DFT results

We ran r²SCAN on Zr$_{4}$Ru$_{5}$Ga [P4/mmm, #123] and found that its elastic modulus c$_{11}$ is 356 GPa, its elastic modulus c$_{12}$ is 111 GPa, its elastic modulus c$_{13}$ is 112 GPa, its elastic modulus c$_{33}$ is 379 GPa, its elastic modulus c$_{44}$ is 68.8 GPa and its elastic modulus c$_{66}$ is 81.7 GPa.